{"formula": "amorphous InGaZnO4 of low density (4.75 g/cm³)", "case": "Ga atom (bonded to 4 O; 3.81 Å from the defect) at interstitial H (charge -1; as a hydroxyl; nearest metals Ga at 2.3 Å, In at 2.6 Å, Zn at 3.0 Å, Ga at 3.1 Å and In at 3.1 Å)", "xc": "r²SCAN", "remark": "not checked against measurements; a learned potential made the glass; metals trap two of the electrons, and in HSE06 such forms are almost never as stable as charge +1; without the cell's charged background, about 0.2 eV higher per unit of positive charge; with the core hole its sign may differ", "initial-state Ga 1s binding-energy shift (relative to its element's mean in the defect-free film) [eV]": -0.39, "initial-state Ga 1s binding-energy shift (relative to the same atom without the defect) [eV]": -0.22}